DFT results

* thermal ALD of Mo on Mo(110) from MoOCl4, then (CH3)2NNH2, doses: 10 Pa for 2 s then 100 Pa for 10 s, with 5 s purges: a mean-field microkinetic model on r2SCAN+rVV10//rev-vdW-DF2 (worse than guessing on published processes) (remark: this model missed its lab check; saturation is unsure, as dense layers rebuild the surface; no growth of Mo, with solid MoO2 favoured; that may be false, as this functional puts deposition too far uphill) net Mo atom uptake per ALD cycle at 100 °C 0.00 atoms/nm², net Mo atom uptake per ALD cycle at 200 °C 0.00 atoms/nm², net Mo atom uptake per ALD cycle at 300 °C 0.00 atoms/nm², net Mo atom uptake per ALD cycle at 400 °C 0.00 atoms/nm²
* thermal ABC-type ALD of MoSi₂ (A = MoF₅, B = SiCl₄, C = H₂) on Si-terminated tetragonal MoSi₂(112), doses: 10 Pa for 2 s then 100 Pa for 10 s then 100 Pa for 10 s, with 5 s purges: a mean-field microkinetic model on rev-vdW-DF2 (worse than guessing on published processes) (remark: this model missed its lab check; growth from the precursor alone may be false; saturation is unsure, as dense layers rebuild the surface; by-products leave only because the model's crowding weakens their binding; unlimited, CVD-like growth from an endless supply of gas, off the film's composition; the outcome rests on a by-product's vapour pressure, which is very unsure) net Mo atom uptake per ALD cycle at 100 °C 2100 atoms/nm², net Si atom uptake per ALD cycle at 100 °C 0.00 atoms/nm²
* thermal ALD of Mo3Si on Si-terminated Mo3Si(110) from MoI4, then Si3H8, doses: 10 Pa for 2 s then 100 Pa for 10 s, with 5 s purges: a mean-field microkinetic model on optB88-vdW//rev-vdW-DF2 (worse than guessing on published processes) (remark: this model missed its lab check; growth from the precursor alone may be false; some by-products' volatility is assumed; unlimited, CVD-like growth from an endless supply of gas, off the film's composition, with solid MoI2 favoured; the amount may depend on the film's assumed reach) net Mo atom uptake per ALD cycle at 300 °C 150 atoms/nm², net Si atom uptake per ALD cycle at 300 °C 300 atoms/nm²